{"formula": "amorphous Al2O3 with a surface OH density of 7.2 nm⁻²", "case": "surface Al atom (bonded to 5 O, and to O of the adsorbate; 1.8 Å below the adsorbate-free surface's top heavy atom) beside intact adsorbed 2,2,6,6-tetramethyl-3,5-heptanedione (enol), areal coverage of 0.45 per square nanometer", "xc": "HSE06 ΔSCF on r2SCAN+rVV10 geometries", "remark": "its lab check passed, but had no case like this; one small patch, and a learned potential made the glass; the surface is metastable, as it has a lower form", "Al 2p3/2 BE shift from the substrate signal [eV]": 0.86}
{"formula": "AlN(0001) slab with three F adatoms per four first-layer Al atoms", "case": "surface Al atom (bonded to 3 N and F; 1.8 Å below the adsorbate-free surface's top heavy atom; one of 2 alike) beside reacted HBr (split into Br (on Al) and H (on F)), areal coverage of 1.00 per square nanometer", "xc": "PBEsol ΔSCF on r2SCAN+rVV10 geometries", "remark": "its lab check passed, but had no case like this; the slab has an unscreened polarization field; the slab's own field lowers the top's lines by roughly 0.55 eV against the substrate's; other products may be lower", "Al 2p3/2 BE shift from the substrate signal [eV]": 0.91}
{"formula": "fluorinated monoclinic HfO2(-111), with 18.3 F per nm²", "case": "Al atom (bonded to 2 C and Cl, and to F of the surface) of intact adsorbed AlMe2Cl, coverage 0.76 per nm²", "xc": "PBEsol ΔSCF on r2SCAN+rVV10 geometries", "remark": "not checked against measurements; the surface is metastable, as it has a lower form; a bond of the surface opens", "Al 2p3/2 binding energy shift relative to Al bonded to 2 C and Cl in gas-phase AlMe2Cl [eV]": -0.81}
{"formula": "hydroxylated anatase TiO2(001), with 4.7 terminal OH per nm²", "case": "Al atom (bonded to 3 Cl, and to O of the surface) of intact adsorbed AlCl3, coverage 0.78 per nm²", "xc": "r2SCAN ΔSCF on r2SCAN+rVV10 geometries", "remark": "not checked against measurements; the real surface's full reconstruction is left out", "XPS chemical shift of Al 2p3/2 vs. Al bonded to 3 Cl in AlCl3(g) [eV]": -2.41, "Al 2p3/2 initial-state shift vs. Al bound to 3 Cl in AlCl3(g) [eV]": -1.20, "screening contribution to the Al 2p3/2 binding energy shift with respect to Al bound to 3 Cl atoms in gaseous AlCl3 [eV]": -1.21}